Calculated properties

Mg6PtAg2(10-10) surface in #164, 4.1 Å film | MS-PBEl (remark: doubtful) | density of states within about 0.2 eV of the Fermi energy: 0.368 states/eV per atom
YAgSn(10-10) surface in #186, 16.2 Å film | PBEsol | density of states within about 0.2 eV of the Fermi energy: 0.450 states/eV per atom
MgSc4Ag, slab model of the (101) surface, about 13 Å thick | vdW-DF-C09 | density of states within about 0.2 eV of the Fermi energy: 1.718 states/eV per atom
LuIrAl(10-10) surface in #189, 6.0 Å film | vdW-DF-C09 (remark: doubtful) | density of states within about 0.2 eV of the Fermi energy: 0.534 states/eV per atom
Ba4Mg5Y in P4/mmm | optPBE-vdW | density of states within about 0.2 eV of the Fermi energy: 0.884 states/eV per atom
Y3PTe2 in P-3m1, (10-10) surface, 7.1 Å film | r2SCAN | density of states within about 0.2 eV of the Fermi energy: 0.666 states/eV per atom
W2Mo8Cr(100) surface in #12, 22.9 Å film | r2SCAN | density of states within about 0.2 eV of the Fermi energy: 0.657 states/eV per atom
YZrBi(100) surface in #139, 4.3 Å film | r2SCAN+SOC | density of states within about 0.2 eV of the Fermi energy: 1.574 states/eV per atom
Rh2Pd in I4/mmm, (100) surface, 4.0 Å film | PBEsol | density of states within about 0.2 eV of the Fermi energy: 2.079 states/eV per atom
Hf4AuSnN2(11-20) surface in #187, 4.8 Å film | r2SCAN+SOC | density of states within about 0.2 eV of the Fermi energy: 0.581 states/eV per atom
Hf3PtAl3Ge2(10-10) surface in #189, 17.6 Å film | HSE12s | density of states within about 0.2 eV of the Fermi energy: 0.442 states/eV per atom
AuCu3Al2 in I41/amd, (001) surface, 11.5 Å film | BEEF-vdW (remark: doubtful) | density of states within about 0.2 eV of the Fermi energy: 0.387 states/eV per atom
Nb2RhCo2(100) surface in #127, 13.5 Å film | PBEsol | density of states within about 0.2 eV of the Fermi energy: 0.959 states/eV per atom
Ru2RhAl3(10-10) surface in #164, 18.2 Å film | mBEEF | density of states within about 0.2 eV of the Fermi energy: 0.474 states/eV per atom
Mg2ZrIr3 in Cmmm, (010) surface, 13.4 Å film | PBEsol | density of states within about 0.2 eV of the Fermi energy: 0.538 states/eV per atom
Hf2Co3Ge, slab model of the (10-10) surface, about 9 Å thick (on the ordered crystal's own axes) | HISS | density of states within about 0.2 eV of the Fermi energy: 0.539 states/eV per atom
Zr5Fe4Co in P4/mmm, (110) surface, 8.8 Å film | r2SCAN | density of states within about 0.2 eV of the Fermi energy: 0.921 states/eV per atom | largest on-site spin moment: 2.505 μB
Ni2AuSn2Sb2 in #166 | LDA | density of states within about 0.2 eV of the Fermi energy: 0.495 states/eV per atom
Ta3W5(110) surface in #123, 9.0 Å film | HISS (remark: doubtful) | density of states within about 0.2 eV of the Fermi energy: 0.523 states/eV per atom
Pt4Au in #87 | HSE06 | density of states within about 0.2 eV of the Fermi energy: 0.849 states/eV per atom
Y5AuSe4 in #87 | HSE06 | density of states within about 0.2 eV of the Fermi energy: 0.254 states/eV per atom
Nb2Co7(001) surface in #12, 17.5 Å film | HSE03 (remark: doubtful: the cells may be in different spin or electronic states, so their differences needn't come from the stated change) | density of states within about 0.2 eV of the Fermi energy: 0.430 states/eV per atom | spin polarisation near the Fermi level: 9.02 %
Ta2Rh3 in Fdd2 | LDA | density of states within about 0.2 eV of the Fermi energy: 0.701 states/eV per atom
Ti4RhCo in #123 | HSE06 | density of states within about 0.2 eV of the Fermi energy: 0.480 states/eV per atom | spin polarisation near the Fermi level: 13.06 % | largest on-site spin moment: 1.615 μB
fcc nickel | r2SCAN | density of states within about 0.2 eV of the Fermi energy: 1.284 states/eV per atom | mean Fermi velocity ⟨v_F⟩: 3.407 10⁵ m/s | spin polarisation near the Fermi level: -78.15 % | largest on-site spin moment: 0.739 μB [lab value: ordered moment 0.6 μB (fcc, for Ni, 0 K, neutron diffraction)]
ordered Zr0.8Ti0.2C(110) surface in #139, 4.6 Å film | HSE06 | density of states within about 0.2 eV of the Fermi energy: 0.048 states/eV per atom
La3GeS2 in #71 | r2SCAN+rVV10 | density of states within about 0.2 eV of the Fermi energy: 0.323 states/eV per atom
NbPtCu, (11-20) film, about 9 Å thick | PBEsol | density of states within about 0.2 eV of the Fermi energy: 0.900 states/eV per atom
TiNb2Cu in P4mm, (110) surface, 9.2 Å film | r2SCAN+rVV10 | density of states within about 0.2 eV of the Fermi energy: 1.003 states/eV per atom
AuCu8, (101) film, about 10 Å thick ({311} on the underlying cubic axes) | HSE06 | density of states within about 0.2 eV of the Fermi energy: 0.252 states/eV per atom
BaPd2Al5 in #71 | r2SCAN+SOC | density of states within about 0.2 eV of the Fermi energy: 0.311 states/eV per atom
HfZrTi2N4 in R-3m, (11-20) surface, 6.2 Å film | HSE06 | density of states within about 0.2 eV of the Fermi energy: 0.408 states/eV per atom